Simulation summary

1. Ag6SbNbS8 in P-4m2: HSE06 hybrid DFT theoretical bandgap energy 2.61 eV
2. La2Ni4GaSi3 in P-4m2: HSE06 hybrid DFT mean density of states in a window of roughly ±0.2 eV centred on E_F 0.457 states/eV per atom